Li3BP2O8 (space group P-1, #2) was studied in an optimally tuned hybrid, where its calculated VBM–CBM gap equals 10.5 eV.
V4Nb2O9 (space group P-3c1, #165) was studied in r2SCAN, where its magnetic moment equals 0.0 μB/atom.
GaSrS3 (space group Pbca, #61) was studied in r2SCAN, where its calculated VBM–CBM gap equals 2.8 eV.
Within r2SCAN, Zn3BaO4 (space group P3_121, #152) is found to have an average volume per atom of 14 Å^3/atom.
Ga2ZnO2 (space group P2_1/c, #14) was studied in r2SCAN, where its formation enthalpy equals -1.4 eV per atom.
Mn2Mg2C3 (001) (space group C2/m, #12) was studied in r2SCAN, where its E_surf equals 1.6 J/m².
The (110) surface of CuBS2 (space group Pmc21) was studied in r2SCAN, where its E_surf equals 0.2 J/m².
AgSbSe2 (space group R-3m, #166) was studied in r2SCAN+rVV10, where its magnetic moment equals 0.0 μB/atom.
Ga2GeTe4 (space group Cm, #8) was studied in r2SCAN+rVV10, where its average volume per atom equals 31 Å^3/atom.
CrNa3O4 (space group Pmn2_1, #31) was studied in r2SCAN+U (remark: the magnetic order is undecided), where its site magnetic moment (max.) equals 0.78 Bohr magnetons, its magnetization equals 0.10 T and its energy by which FM order is favored over the best competing order equals 1 meV per magnetic atom.
Within r2SCAN+rVV10, InSb (space group P42/mnm) (no spin) is found to have a theoretical density of 5.36 g/cm3 and a cohesive energy of 2.84 eV per atom. Experiment gives InSb (F-43m) a density of 5.77 g/cm³ (300 K) and a cohesive energy of 2.79 eV per atom (atomisation enthalpy).
AlMn3Ta2 (space group R-3m, #166) was studied in r2SCAN, where its μ_0M (r2SCAN) equals 0.00 T.
Ti4CO4 (space group C2/m, #12) was studied in r2SCAN, where its average volume per atom equals 10 Å^3/atom.
Within r2SCAN, AlFe2MnY4O12 (space group P2_1/c, #14) (remark: the magnetic order is undecided) is found to have a site magnetic moment (max.) of 3.82 Bohr magnetons, a magnetization of 0.21 T and an energy by which FM order is favored over the best competing order of -136 meV per magnetic atom.
Within r2SCAN+rVV10, ScHg2Sn (space group P4/mmm) is found to have a bulk modulus K of 77 GPa.
Within r2SCAN+rVV10, Ag4CoS3 (space group Pca21) is found to have a theoretical density of 6.70 g/cm3, an energy relative to the most stable decomposition products of 37 meV atom⁻¹, a cohesive energy of 3.57 eV per atom and a DOS(E_F) of 0.05 per eV per atom.